Relaxed structures from a DFT study of an ordered monolayer of C6H6O (R-OH → RO* + H*, R = phenyl, H* on a surface anion) on bare anatase TiO2(101)

They can include metastable forms, forms that only their symmetry keeps from distorting, and reference structures, such as a clean host or a free molecule. Many lattices were held, and may come from another functional. Learned potentials proposed many of the starting structures, and made any amorphous part.

A slab (12 C, 12 H, 34 O and 16 Ti atoms), relaxed in rev-vdW-DF2 with the first 12 atoms held:
74
Lattice="1.8875 5.1237 0 -7.5501 0 0 0 0 36" pbc="T T F"
O -3.777 1.525 1
O -0.002 1.525 1
O -5.664 3.627 1.66
O -1.889 3.627 1.66
Ti -3.776 3.12 1.879
Ti -0.001 3.12 1.879
Ti -3.777 0.345 2.408
Ti -0.002 0.345 2.408
O -3.777 5.083 2.402
O -0.002 5.083 2.402
O -3.776 2.171 3.378
O -0.001 2.171 3.378
O -5.661 5.036 4.487
O -1.887 5.036 4.487
Ti -3.773 1.644 5.312
Ti 0.002 1.645 5.312
O -5.661 2.07 5.399
O -1.886 2.07 5.399
O -3.773 3.567 5.991
O 0.002 3.567 5.991
Ti -5.661 3.918 6.105
Ti -1.886 3.918 6.107
O -3.773 0.644 6.893
O 0.001 0.644 6.893
O -5.661 3.571 8.063
O -1.886 3.571 8.063
Ti -3.773 0.259 8.792
Ti 0.002 0.258 8.792
O -5.661 0.659 8.947
O -1.885 0.659 8.948
O -3.773 2.125 9.58
O 0.002 2.125 9.578
Ti -5.662 2.483 9.74
Ti -1.886 2.482 9.741
O -5.659 4.359 10.415
O -1.886 4.359 10.415
O -5.662 2.212 11.67
O -1.884 2.212 11.67
Ti -5.661 4.066 12.283
Ti -1.886 4.068 12.284
O -3.773 4.443 12.435
O 0.003 4.443 12.435
O -3.773 0.752 13.139
O 0.002 0.751 13.141
Ti -5.661 1.086 13.379
Ti -1.885 1.087 13.378
O -5.659 2.989 13.998
O -1.884 2.99 13.998
H -5.663 3.375 14.893
H -1.896 3.375 14.893
O -5.66 0.469 15.118
O -1.887 0.47 15.118
H -3.772 3.163 16.113
H 0.002 3.163 16.11
C -5.657 0.18 16.425
C -1.883 0.179 16.424
C -3.769 3.967 16.857
C 0.005 3.966 16.855
H -5.655 2.235 17.053
H -1.881 2.234 17.054
C -5.654 1.201 17.386
C -1.88 1.2 17.386
C -3.764 3.68 18.222
C 0.009 3.679 18.22
H -3.764 2.641 18.539
H 0.01 2.639 18.537
C -5.65 0.898 18.744
C -1.876 0.896 18.744
C -3.761 4.696 19.174
C 0.012 4.693 19.173
H -5.649 1.712 19.474
H -1.874 1.709 19.475
H -3.758 4.455 20.239
H 0.016 4.452 20.238

A slab (12 C, 12 H, 34 O and 16 Ti atoms), relaxed in rev-vdW-DF2 with the first 12 atoms held:
74
Lattice="1.8875 5.1237 0 -7.5501 0 0 0 0 36" pbc="T T F"
O -3.777 1.525 1
O -0.002 1.525 1
O -5.664 3.627 1.66
O -1.889 3.627 1.66
Ti -3.776 3.12 1.879
Ti -0.001 3.12 1.879
Ti -3.777 0.345 2.408
Ti -0.002 0.345 2.408
O -3.777 5.083 2.402
O -0.002 5.083 2.402
O -3.776 2.171 3.378
O -0.001 2.171 3.378
O -5.662 5.032 4.486
O -1.886 5.035 4.469
Ti 0.002 1.637 5.323
Ti -3.774 1.661 5.338
O -5.664 2.069 5.395
O -1.884 2.064 5.396
O -3.773 3.561 5.982
O 0.001 3.569 5.979
Ti -1.881 3.946 6.032
Ti -5.667 3.923 6.092
O -3.791 0.622 6.885
O 0.016 0.626 6.897
O -1.879 3.543 8.012
O -5.664 3.531 8.055
Ti 0 0.181 8.817
Ti -3.774 0.22 8.855
O -1.882 0.607 8.905
O -5.668 0.587 8.972
O -3.777 2.091 9.501
O 0.003 2.085 9.555
Ti -1.875 2.493 9.552
Ti -5.669 2.43 9.728
O -5.694 4.285 10.439
O -1.872 4.272 10.418
O -1.948 2.054 11.51
O -5.6 2.085 11.65
Ti -5.67 3.909 12.335
Ti -1.895 3.898 12.437
O -0.012 4.246 12.46
O -3.781 4.299 12.47
Ti -1.902 1.103 13.011
O -3.744 0.578 13.245
O -0.049 0.623 13.159
Ti -5.684 0.971 13.38
O -1.871 2.715 13.929
O -5.709 2.855 14.017
H -6.233 3.078 14.836
O -5.724 0.455 15.113
H -0.867 3.106 15.334
O -0.065 3.321 15.892
H -3.34 0.865 16.147
C -5.459 0.568 16.425
C -4.15 0.784 16.876
H 0.027 0.32 16.953
H -2.428 2.869 17.099
C -6.509 0.431 17.339
C -0.303 3.235 17.251
H -5.763 3.467 17.694
C -1.573 2.991 17.77
C 0.783 3.401 18.11
C -3.906 0.809 18.245
H -2.878 0.876 18.597
C -6.249 0.479 18.706
C -4.946 0.668 19.164
C -1.754 2.977 19.156
H -7.079 0.4 19.409
C 0.588 3.403 19.488
H -2.758 2.833 19.556
C -0.686 3.2 20.023
H -6.099 3.518 20.148
H -4.733 0.686 20.236
H -0.843 3.202 21.104

A slab (12 C, 12 H, 34 O and 16 Ti atoms), relaxed in rev-vdW-DF2 with the first 12 atoms held:
74
Lattice="1.8875 5.1237 0 -7.5501 0 0 0 0 36" pbc="T T F"
O -3.777 1.525 1
O -0.002 1.525 1
O -5.664 3.627 1.66
O -1.889 3.627 1.66
Ti -3.776 3.12 1.879
Ti -0.001 3.12 1.879
Ti -3.777 0.345 2.408
Ti -0.002 0.345 2.408
O -3.777 5.083 2.402
O -0.002 5.083 2.402
O -3.776 2.171 3.378
O -0.001 2.171 3.378
O -5.661 5.035 4.486
O -1.887 5.036 4.487
Ti -3.773 1.643 5.312
Ti 0.002 1.645 5.312
O -5.66 2.069 5.4
O -1.886 2.07 5.398
O -3.773 3.567 5.989
O 0.002 3.566 5.988
Ti -5.66 3.918 6.101
Ti -1.886 3.917 6.106
O -3.77 0.642 6.894
O -0.001 0.643 6.892
O -5.661 3.568 8.06
O -1.885 3.566 8.062
Ti -3.773 0.251 8.793
Ti 0.003 0.254 8.792
O -5.66 0.657 8.94
O -1.886 0.649 8.953
O -3.773 2.12 9.575
O 0.002 2.123 9.574
Ti -5.661 2.48 9.732
Ti -1.887 2.475 9.741
O -5.649 4.355 10.414
O -1.897 4.352 10.418
O -5.661 2.205 11.662
O -1.883 2.2 11.668
Ti -5.658 4.056 12.285
Ti -1.883 4.052 12.287
O 0 4.424 12.434
O -3.774 4.424 12.454
O -3.774 0.739 13.131
O 0.001 0.744 13.13
Ti -5.669 1.081 13.36
Ti -1.894 1.069 13.38
O -5.65 2.979 13.989
O -1.898 2.971 14.005
H -5.565 3.343 14.891
H -1.86 3.358 14.898
O -1.872 0.422 15.102
O -5.651 0.538 15.145
H 0.124 3.028 15.891
H -3.945 2.378 16.022
C -1.699 0.018 16.367
C -5.351 0.788 16.433
C 0.219 3.773 16.687
C -4.449 1.8 16.802
H -1.586 2.017 17.137
H -4.791 4.376 17.152
C -5.954 0.014 17.438
C -1.559 0.961 17.394
C 0.393 3.38 18.015
C -4.166 2.016 18.15
H 0.461 2.319 18.247
H -3.454 2.794 18.423
C -1.419 0.555 18.715
C -5.642 0.229 18.778
C 0.502 4.322 19.037
C -4.75 1.236 19.145
H -1.331 1.311 19.501
H -4.235 4.735 19.541
H 0.632 3.996 20.072
H -4.503 1.405 20.196

A slab (12 C, 12 H, 50 O and 24 Ti atoms), relaxed in rev-vdW-DF2 with the first 18 atoms held:
98
Lattice="-9.4376 5.1237 0 -1.8875 -5.1237 0 0 0 36" pbc="T T F"
O -1.889 -3.598 1
O -7.552 1.525 1
O -3.777 1.525 1
O -7.552 -1.496 1.66
O -3.777 -1.496 1.66
O -9.44 3.627 1.66
Ti -5.664 -2.004 1.879
Ti -1.889 -2.004 1.879
Ti -7.551 3.12 1.879
Ti -1.89 -4.779 2.408
O -9.439 -0.04 2.402
O -5.664 -0.04 2.402
O -1.889 -0.04 2.402
Ti -7.552 0.345 2.408
Ti -3.777 0.345 2.408
O -5.664 -2.953 3.378
O -1.889 -2.953 3.378
O -7.552 2.171 3.378
O -7.552 -0.093 4.483
O -3.778 -0.092 4.485
O -9.436 5.037 4.47
Ti -1.885 -3.46 5.337
Ti -7.551 1.639 5.317
Ti -3.778 1.64 5.313
O -3.779 -3.058 5.399
O -9.434 2.067 5.391
O -5.662 2.064 5.397
O -5.664 -1.561 5.981
O -1.888 -1.561 5.979
O -7.549 3.565 5.981
Ti -9.432 3.948 6.037
Ti -7.551 -1.205 6.091
Ti -3.784 -1.208 6.095
O -1.891 -4.494 6.883
O -7.536 0.627 6.891
O -3.776 0.631 6.895
O -9.44 3.555 8.011
O -7.537 -1.582 8.055
O -3.782 -1.579 8.054
Ti -7.546 0.206 8.803
Ti -3.771 0.224 8.795
Ti -1.876 -4.889 8.854
O -9.427 0.611 8.911
O -1.889 0.624 8.945
O -5.655 0.615 8.959
O -1.881 -3.025 9.526
O -7.546 2.108 9.508
O -5.66 -3.027 9.585
Ti -9.422 2.514 9.563
Ti -3.778 -2.675 9.719
Ti -5.668 2.446 9.725
O -7.538 -0.809 10.432
O -3.755 -0.809 10.418
O -9.434 4.289 10.41
O -9.424 2.08 11.517
O -5.727 2.122 11.649
O -3.728 -2.979 11.652
Ti -7.549 -1.178 12.31
Ti -3.757 -1.123 12.287
O -9.429 -0.826 12.426
O -5.657 -0.785 12.443
O -1.861 -0.756 12.471
Ti -9.407 3.924 12.453
Ti -9.422 1.147 13.038
O -3.772 0.695 13.108
O -1.826 -4.492 13.246
O -7.575 0.616 13.241
Ti -3.762 -4.097 13.344
Ti -5.656 0.989 13.372
O -9.428 2.766 13.915
O -3.743 -2.201 13.979
O -5.645 2.861 14.001
H -7.339 -1.971 14.921
H -3.525 -1.861 14.871
O -5.669 0.382 15.139
O -1.927 0.551 15.142
H -1.797 -2.982 15.796
H -7.865 1.691 15.86
C -6.57 -0.035 16.052
C -7.723 0.72 16.342
C -3.609 -4.039 16.359
H -5.46 -1.846 16.48
C -2.511 -3.187 16.6
C -6.367 -1.273 16.694
H -3.478 0.148 17.19
C -8.666 0.217 17.239
C -2.625 0.798 17.399
H -9.565 0.799 17.453
C -7.327 -1.762 17.584
C -2.333 -2.634 17.87
C -8.482 -1.026 17.854
H -1.486 -1.965 18.047
H -5.281 2.389 18.057
H -7.348 3.708 18.541
C -4.31 -3.773 18.662
C -3.226 -2.922 18.904
H -3.127 1.12 19.466
H -3.081 -2.485 19.894

A slab (12 C, 12 H, 50 O and 24 Ti atoms), relaxed in rev-vdW-DF2 with the first 18 atoms held:
98
Lattice="-5.6626 -5.1237 0 5.6626 -5.1237 0 0 0 36" pbc="T T F"
O -0.002 -8.722 1
O -1.889 -3.598 1
O 1.886 -3.598 1
O -1.889 -6.62 1.66
O 1.886 -6.62 1.66
O -0.002 -1.496 1.66
Ti -0.001 -7.128 1.879
Ti -1.889 -2.004 1.879
Ti 1.886 -2.004 1.879
Ti -0.002 -9.903 2.408
O -3.777 -5.164 2.402
O -0.002 -5.164 2.402
O 3.773 -5.164 2.402
Ti -1.89 -4.779 2.408
Ti 1.885 -4.779 2.408
O -0.001 -8.077 3.378
O -1.889 -2.953 3.378
O 1.886 -2.953 3.378
O -1.892 -5.214 4.484
O 1.886 -5.206 4.473
O 0.002 -0.09 4.485
Ti 0.001 -8.606 5.315
Ti -1.891 -3.481 5.316
Ti 1.887 -3.454 5.334
O -1.885 -8.174 5.395
O 1.886 -8.179 5.397
O -0.004 -3.052 5.396
O -3.776 -6.68 5.988
O 0.001 -6.678 5.978
O 3.772 -6.678 5.976
Ti 1.886 -6.298 6.04
Ti -1.879 -6.324 6.095
Ti -0.009 -1.202 6.098
O -0.017 -9.614 6.891
O -1.873 -4.49 6.891
O 1.888 -4.481 6.889
O 1.889 -6.675 8.007
O -1.893 -6.694 8.059
O 0.004 -1.572 8.059
Ti 0.003 -10.028 8.8
Ti -1.891 -4.899 8.802
Ti 1.888 -4.861 8.847
O -3.775 -4.497 8.907
O -0.003 -4.489 8.957
O 3.779 -4.491 8.96
O 0.002 -8.129 9.514
O -1.889 -3.007 9.523
Ti 1.887 -7.725 9.553
O 1.889 -3.017 9.585
Ti -1.867 -7.782 9.728
Ti -0.016 -2.663 9.738
O -1.885 -5.914 10.431
O 1.884 -5.946 10.4
O 0.001 -0.793 10.432
O 1.877 -8.137 11.504
O -1.83 -8.095 11.661
O -0.041 -2.979 11.662
Ti -1.898 -6.254 12.313
Ti 0.017 -1.141 12.311
Ti 1.885 -6.268 12.404
O -3.774 -5.918 12.416
O 3.782 -5.871 12.45
O -0.009 -5.86 12.462
Ti -3.784 -3.923 13.039
O 1.893 -4.422 13.136
O 0.046 -9.6 13.249
O -1.944 -4.464 13.24
Ti -0.015 -4.097 13.401
Ti 3.776 -4.101 13.361
O 1.884 -7.419 13.888
O -1.877 -7.344 14.007
O 0.013 -2.221 14.006
H -1.706 -7.056 14.926
H -0.152 -1.923 14.929
O -0.01 -4.679 15.129
O 3.823 -4.693 15.127
C 4.619 -5.16 16.1
H 0.212 -8.52 16.199
H 3.542 -7.029 16.201
H -2.26 -5.502 16.229
C -0.105 -5.269 16.325
C 0.019 -9.514 16.612
C -1.292 -1.326 16.621
H 1.999 -5.085 16.703
C -1.353 -5.712 16.806
C 1.052 -5.453 17.1
C -4.873 -4.897 17.658
C -0.502 -1.818 17.663
C -1.419 -6.37 18.036
H -4.063 -4.286 18.066
H -0.699 -2.817 18.062
C 0.53 -1.04 18.194
C 0.963 -6.1 18.33
H -2.385 -6.733 18.393
C -0.268 -6.57 18.801
H 1.87 -6.245 18.923
H 1.123 -1.419 19.028
H -0.33 -7.09 19.758

A slab (12 C, 12 H, 50 O and 24 Ti atoms), relaxed in rev-vdW-DF2 with the first 18 atoms held:
98
Lattice="-9.4376 5.1237 0 -1.8875 -5.1237 0 0 0 36" pbc="T T F"
O -1.889 -3.598 1
O -7.552 1.525 1
O -3.777 1.525 1
O -7.552 -1.496 1.66
O -3.777 -1.496 1.66
O -9.44 3.627 1.66
Ti -5.664 -2.004 1.879
Ti -1.889 -2.004 1.879
Ti -7.551 3.12 1.879
Ti -1.89 -4.779 2.408
O -9.439 -0.04 2.402
O -5.664 -0.04 2.402
O -1.889 -0.04 2.402
Ti -7.552 0.345 2.408
Ti -3.777 0.345 2.408
O -5.664 -2.953 3.378
O -1.889 -2.953 3.378
O -7.552 2.171 3.378
O -7.549 -0.094 4.483
O -3.778 -0.093 4.488
O -9.436 5.036 4.466
Ti -1.888 -3.46 5.333
Ti -7.549 1.637 5.317
Ti -3.777 1.634 5.314
O -3.78 -3.06 5.4
O -9.434 2.065 5.391
O -5.661 2.061 5.399
O -5.663 -1.562 5.985
O -1.889 -1.562 5.976
O -7.547 3.564 5.977
Ti -9.431 3.943 6.031
Ti -7.549 -1.207 6.092
Ti -3.785 -1.211 6.105
O -1.897 -4.495 6.879
O -7.537 0.625 6.891
O -3.775 0.631 6.9
O -9.436 3.552 7.997
O -7.536 -1.585 8.059
O -3.778 -1.58 8.06
Ti -1.881 -4.885 8.841
Ti -7.543 0.204 8.8
Ti -3.774 0.213 8.799
O -9.426 0.609 8.907
O -5.657 0.619 8.951
O -1.895 0.611 8.963
O -1.885 -3.025 9.505
O -7.543 2.106 9.514
Ti -9.422 2.508 9.546
O -5.66 -3.033 9.593
Ti -3.779 -2.683 9.741
Ti -5.664 2.443 9.729
O -7.523 -0.811 10.435
O -3.806 -0.813 10.433
O -9.437 4.286 10.393
O -9.438 2.079 11.493
O -3.701 -2.984 11.655
O -5.713 2.119 11.663
Ti -7.567 -1.17 12.308
Ti -3.769 -1.13 12.301
O -9.44 -0.816 12.403
Ti -9.423 3.935 12.418
O -5.675 -0.761 12.496
O -1.884 -0.774 12.453
Ti -9.444 1.158 13.019
O -1.848 -4.487 13.209
O -3.772 0.68 13.157
O -7.606 0.618 13.257
Ti -5.692 1.003 13.403
Ti -1.898 1.006 13.372
O -9.422 2.785 13.88
O -3.808 -2.229 13.986
O -5.667 2.875 14.003
H -4.074 -1.952 14.889
H -7.469 -1.949 14.936
O -5.661 0.476 15.178
O -1.804 0.469 15.161
H -1.607 -3.002 15.375
C -5.878 -0.418 16.149
C -2.805 -4.624 16.18
C -1.719 -3.727 16.182
H -8.028 -0.148 16.183
H -3.779 -0.758 16.446
C -7.186 -0.723 16.578
C -4.783 -1.087 16.729
C -10.229 1.364 17.224
H -9.385 2.058 17.197
H -1.909 -1.087 17.262
C -1.076 -0.384 17.262
C -7.383 -1.742 17.515
C -5 -2.105 17.659
H -6.516 3.141 17.828
C -6.3 -2.452 18.041
H -4.144 -2.64 18.081
C -0.155 -0.387 18.308
C -10.381 0.477 18.293
H -4.579 1.861 18.752
H -9.653 0.46 19.106
H -9.733 4.039 19.138

A slab (6 C, 6 H, 33 O and 16 Ti atoms), relaxed in rev-vdW-DF2 with the first 12 atoms held:
61
Lattice="1.8875 5.1237 0 -7.5501 0 0 0 0 36" pbc="T T F"
O -3.777 1.525 1
O -0.002 1.525 1
O -5.664 3.627 1.66
O -1.889 3.627 1.66
Ti -3.776 3.12 1.879
Ti -0.001 3.12 1.879
Ti -3.777 0.345 2.408
Ti -0.002 0.345 2.408
O -3.777 5.083 2.402
O -0.002 5.083 2.402
O -3.776 2.171 3.378
O -0.001 2.171 3.378
O -5.663 5.033 4.486
O -1.886 5.035 4.472
Ti 0.002 1.641 5.317
Ti -3.772 1.662 5.338
O -5.664 2.069 5.395
O -1.883 2.065 5.396
O -3.772 3.562 5.979
O 0.001 3.569 5.981
Ti -1.881 3.948 6.038
Ti -5.666 3.92 6.093
O -3.785 0.625 6.887
O 0.018 0.628 6.895
O -1.887 3.543 8.016
O -5.661 3.537 8.056
Ti 0.002 0.199 8.801
Ti -3.767 0.223 8.859
O -1.879 0.609 8.912
O -5.663 0.601 8.966
O -3.774 2.09 9.531
O 0.005 2.096 9.537
Ti -1.875 2.504 9.569
Ti -5.669 2.433 9.728
O -5.657 4.3 10.435
O -1.87 4.275 10.418
O -1.907 2.058 11.527
O -5.661 2.105 11.657
Ti -5.655 3.95 12.307
O 0.006 4.278 12.447
Ti -1.869 3.901 12.461
O -3.756 4.344 12.458
Ti -1.881 1.126 13.05
O -0.021 0.625 13.205
O -3.732 0.6 13.289
Ti -5.646 0.984 13.39
O -1.884 2.746 13.921
O -5.623 2.861 13.991
H -5.493 3.157 14.922
O -5.776 0.431 15.164
H -0.466 1.713 15.778
C -6.709 0.006 16.034
C -0.337 0.742 16.263
H -3.702 3.346 16.5
C -4.631 3.894 16.686
C -1.32 0.223 17.106
H -2.241 0.791 17.266
C -5.627 3.393 17.529
C 0.741 4.109 17.734
H -5.483 2.424 18.014
H -0.04 3.704 18.381

A slab (6 C, 6 H, 33 O and 16 Ti atoms), relaxed in rev-vdW-DF2 with the first 12 atoms held:
61
Lattice="1.8875 5.1237 0 -7.5501 0 0 0 0 36" pbc="T T F"
O -3.777 1.525 1
O -0.002 1.525 1
O -5.664 3.627 1.66
O -1.889 3.627 1.66
Ti -3.776 3.12 1.879
Ti -0.001 3.12 1.879
Ti -3.777 0.345 2.408
Ti -0.002 0.345 2.408
O -3.777 5.083 2.402
O -0.002 5.083 2.402
O -3.776 2.171 3.378
O -0.001 2.171 3.378
O -5.659 5.037 4.474
O -1.888 5.031 4.487
Ti -3.77 1.633 5.331
Ti -0.006 1.674 5.32
O -5.661 2.071 5.39
O -1.889 2.065 5.401
O -3.773 3.566 5.994
O 0.001 3.566 5.971
Ti -5.653 3.937 6.034
Ti -1.892 3.936 6.102
O -3.778 0.625 6.896
O -0.006 0.634 6.885
O -5.681 3.547 8.017
O -1.856 3.541 8.059
Ti -0.027 0.263 8.798
Ti -3.767 0.175 8.857
O -5.668 0.61 8.922
O -1.891 0.609 8.957
O -3.769 2.114 9.484
O 0 2.084 9.582
Ti -5.637 2.471 9.553
Ti -1.901 2.478 9.749
O -5.691 4.288 10.394
O -1.918 4.3 10.453
O -5.515 2.101 11.549
O -1.968 2.082 11.641
Ti -5.757 4.059 12.271
Ti -1.925 3.844 12.486
O -3.805 4.334 12.503
O -0.049 4.311 12.476
O -0.007 0.727 12.941
Ti -5.646 1.092 13.024
O -3.82 0.637 13.384
Ti -1.944 1.081 13.424
O -5.825 2.833 13.935
O -1.926 2.837 14.01
H 1.078 3.049 14.644
O -1.355 0.43 15.127
H -4.654 4.31 15.184
C -6.575 0.153 15.691
C -0.246 0.868 15.77
H -4.494 0.082 16.255
C -5.429 0.644 16.333
C -0.281 2.075 16.493
H -1.216 2.635 16.532
C -5.472 1.843 17.047
C 0.872 2.549 17.124
H -4.574 2.231 17.53
H 0.829 3.494 17.672

A slab (6 C, 6 H, 33 O and 16 Ti atoms), relaxed in rev-vdW-DF2 with the first 12 atoms held:
61
Lattice="1.8875 5.1237 0 -7.5501 0 0 0 0 36" pbc="T T F"
O -3.777 1.525 1
O -0.002 1.525 1
O -5.664 3.627 1.66
O -1.889 3.627 1.66
Ti -3.776 3.12 1.879
Ti -0.001 3.12 1.879
Ti -3.777 0.345 2.408
Ti -0.002 0.345 2.408
O -3.777 5.083 2.402
O -0.002 5.083 2.402
O -3.776 2.171 3.378
O -0.001 2.171 3.378
O -5.659 5.036 4.475
O -1.89 5.032 4.487
Ti -3.774 1.644 5.319
Ti 0.002 1.663 5.334
O -5.658 2.068 5.397
O -1.889 2.071 5.395
O -3.773 3.569 5.99
O 0.002 3.565 5.974
Ti -5.657 3.947 6.044
Ti -1.889 3.925 6.091
O -3.757 0.629 6.894
O -0.012 0.633 6.889
O -5.678 3.551 8.016
O -1.871 3.543 8.061
Ti -3.77 0.206 8.808
Ti 0.002 0.234 8.85
O -5.657 0.615 8.907
O -1.887 0.612 8.972
O -3.768 2.111 9.502
O -0.001 2.092 9.564
Ti -5.65 2.499 9.572
Ti -1.898 2.454 9.728
O -5.644 4.28 10.409
O -1.889 4.315 10.443
O -5.599 2.065 11.518
O -1.946 2.126 11.667
Ti -1.886 3.943 12.33
Ti -5.637 3.942 12.411
O -3.757 4.285 12.495
O -0.004 4.366 12.451
O 0.033 0.663 13.111
Ti -5.671 1.168 13.071
O -3.801 0.633 13.32
Ti -1.923 0.985 13.385
O -5.714 2.799 13.895
O -1.747 2.879 14.019
H -1.171 3.12 14.776
O -1.641 0.474 15.17
H -5.028 4.293 15.457
C -6.969 0.112 16.008
C -0.62 0.849 15.984
H -4.952 0.016 16.758
C -5.888 0.583 16.754
C -0.738 2.012 16.766
H -1.698 2.536 16.796
C -5.984 1.773 17.484
C 0.358 2.472 17.5
H -5.126 2.147 18.046
H 0.267 3.392 18.083
